colquiriite-type LiCaGaF6: calculated and measured properties

Lattice constant a. Calculations give 5.162 Å with GGA-PBE. In the lab it is 5.1 Å (LiCaAlF6 type).